DFT results

## Pd6Sb2As (space group P-62m)
r²SCAN results
average Bader charge of Pd: -0.17 e
average Bader charge of Sb: 0.49 e
average Bader charge of As: 0.05 e

## RhNb3(PO4)6 (space group R3)
r²SCAN results
average Bader charge of Rh: 1.64 e
average Bader charge of Nb: 3.03 e
average Bader charge of P: 3.91 e
average Bader charge of O: -1.42 e

## CuGaI2Br2 (space group P1)
r²SCAN+rVV10 results
average Bader charge of Cu: 0.47 e
average Bader charge of Ga: 1.19 e
average Bader charge of I: -0.33 e
average Bader charge of Br: -0.50 e

## Hf4AuAl3 (space group Pmm2)
r²SCAN results
average Bader charge of Hf: 1.04 e
average Bader charge of Au: -2.33 e
average Bader charge of Al: -0.62 e

## Sr2MgGa3 (space group Fmmm)
r²SCAN results
average Bader charge of Sr: 1.32 e
average Bader charge of Mg: 1.12 e
average Bader charge of Ga: -1.25 e

## Hf6VRh5 (space group Pmmn)
r²SCAN results
average Bader charge of Hf: 1.49 e
average Bader charge of V: 0.16 e
average Bader charge of Rh: -1.82 e

## KMnUS3 (space group Cmcm)
r²SCAN results
average Bader charge of K: 0.84 e
average Bader charge of Mn: 1.02 e
average Bader charge of U: 1.95 e
average Bader charge of S: -1.27 e

## Ca2BiInO6 (space group P2_1/c)
r²SCAN results
average Bader charge of Ca: 1.61 e
average Bader charge of Bi: 2.58 e
average Bader charge of In: 1.98 e
average Bader charge of O: -1.30 e

## Fe2Pt3 (space group Fdd2)
r²SCAN results
average Bader charge of Fe: 0.88 e
average Bader charge of Pt: -0.58 e

## SrAl4 (space group I4/mmm)
r²SCAN results
average Bader charge of Sr: 1.34 e
average Bader charge of Al: -0.33 e

## Zr3Ni2RhGa3 (space group P-62m)
r²SCAN results
average Bader charge of Zr: 1.58 e
average Bader charge of Ni: -1.29 e
average Bader charge of Rh: -1.23 e
average Bader charge of Ga: -0.31 e

## Sc3RhAl3Ge2 (space group P-62m)
r²SCAN results
average Bader charge of Sc: 1.52 e
average Bader charge of Rh: -3.90 e
average Bader charge of Al: 1.41 e
average Bader charge of Ge: -2.45 e

## Ba2GaZrTe5 (space group Cmc2_1)
r²SCAN+rVV10 results
average Bader charge of Ba: 1.40 e
average Bader charge of Ga: 0.60 e
average Bader charge of Zr: 1.71 e
average Bader charge of Te: -1.02 e

## Ba2AgGa (space group P2_1/m)
r²SCAN results
average Bader charge of Ba: 1.08 e
average Bader charge of Ag: -1.03 e
average Bader charge of Ga: -1.14 e

## Pb4Zr3TiO12 (space group Cm)
r²SCAN results
average Bader charge of Pb: 1.38 e
average Bader charge of Zr: 2.66 e
average Bader charge of Ti: 2.30 e
average Bader charge of O: -1.32 e

## AgAuZn (space group Cm)
r²SCAN results
average Bader charge of Ag: 0.02 e
average Bader charge of Au: -0.54 e
average Bader charge of Zn: 0.52 e

## Ni2Ta11Se8 (space group Pnnm)
r²SCAN results
average Bader charge of Ni: -1.43 e
average Bader charge of Ta: 0.96 e
average Bader charge of Se: -0.96 e

## Fe3Ir (space group Fm-3m)
r²SCAN results
average Bader charge of Fe: 0.41 e
average Bader charge of Ir: -1.24 e

## ScZr2Mn (space group I4/mmm)
r²SCAN results
average Bader charge of Sc: 1.06 e
average Bader charge of Zr: 0.04 e
average Bader charge of Mn: -1.15 e

## Ca4SbI5 (space group C2/m)
r²SCAN+rVV10 results
average Bader charge of Ca: 1.48 e
average Bader charge of Sb: -1.97 e
average Bader charge of I: -0.79 e

## SrPdZn2Sn (space group Imm2)
r²SCAN results
average Bader charge of Sr: 1.42 e
average Bader charge of Pd: -0.80 e
average Bader charge of Zn: -0.14 e
average Bader charge of Sn: -0.34 e

## Tb2Au2Sn (space group P4/mbm)
r²SCAN results
average Bader charge of Tb: 1.65 e
average Bader charge of Au: -1.42 e
average Bader charge of Sn: -0.46 e

## Bi2S3 (space group R-3c)
r²SCAN+rVV10 results
average Bader charge of Bi: 1.42 e
average Bader charge of S: -0.95 e

## KLi2BiCl6 (space group R-3)
r²SCAN+rVV10 results
average Bader charge of K: 0.88 e
average Bader charge of Li: 0.91 e
average Bader charge of Bi: 1.76 e
average Bader charge of Cl: -0.74 e